DFT results

[PET-OMat-S (machine-learned potential)] intermetallic BaCuInSn (space group R3m, #160) (remark: without LO-TO splitting): ω_max(Γ) = 148 cm^-1
[r²SCAN] CdHg2S2Se (space group C2) (remark: without LO-TO splitting): ω_max(Γ) = 340 cm^-1
[SevenNet-0 (machine-learned potential)] hafnium vanadium tungsten nitride (HfV₂WN₄) (space group Pmm2, #25) (remark: doubtful: it relaxed to a cell whose proportions differ from the given one's by over 8%; without LO-TO splitting): ω_max(Γ) = 723 cm^-1
[r2SCAN+D3(BJ)] magnesium aluminum selenide (MgAl₂Se₄) (space group P4̄2m, #111) (remark: without LO-TO splitting): ω_max(Γ) = 424 cm^-1
[PET-OMat-S (machine-learned potential)] LuIrSi3 (space group I4mm) (remark: without LO-TO splitting): ω_max(Γ) = 429 cm^-1
[PBEsol] Cs2Hg3Ti2S8 (space group P-1) (remark: without LO-TO splitting): ω_max(Γ) = 444 cm^-1
[PBEsol] barium strontium arsenide (BaSr₂As₂) (space group P3̄m1, #164) (remark: without LO-TO splitting): ω_max(Γ) = 156 cm^-1
[PBEsol] intermetallic Pt₂Au₃ (space group R3̄m, #166), -1% biaxial strain in the (0001) plane (remark: without LO-TO splitting): ω_max(Γ) = 165 cm^-1